{"formula": "methylated amorphous SiO2 with 2.8 × 10¹⁴ Si-CH3/cm² and 1.4 × 10¹⁴ OH/cm² (SiOCH model)", "case": "reaction O-H* + butanal → O-(butanal·H)*, 10 Pa gas pressure, 1.45 nm² cell", "xc": "transition-state theory on rev-vdW-DF2//r2SCAN+rVV10", "remark": "this method missed its lab check on sticking probabilities; one patch of a glass that a learned potential made; the slab may have a lower form", "Arrhenius activation energy of the reaction from the adsorbed state (250 °C) [eV]": 1.60, "log10 of the rate constant of the reaction from the adsorbed state in s⁻¹ (250 °C)": -3.2, "log10 of the reverse rate constant in s⁻¹ (250 °C)": -0.8, "log10 of the forward rate per site in s⁻¹, ignoring the reverse reaction (250 °C)": -9.6}
{"formula": "clean a-Al2O3 surface", "case": "reaction SiMe3(NMe2) → SiC4H12N* + CH3* (SiMe3(NMe2) = (dimethylamino)trimethylsilane), 10 Pa gas pressure, 1.11 nm² cell", "xc": "transition-state theory on optB88-vdW//r2SCAN+rVV10", "remark": "r2SCAN+rVV10 missed its lab check on sticking probabilities; one patch of a glass that a learned potential made; with estimated vibrations", "Arrhenius activation energy of the reaction from the adsorbed state (250 °C) [eV]": 1.00, "log10 of the rate constant of the reaction from the adsorbed state in s⁻¹ (250 °C)": 2.5, "log10 of the reverse rate constant in s⁻¹ (250 °C)": -4.5, "log10 of the reaction probability per collision (250 °C)": -0.1}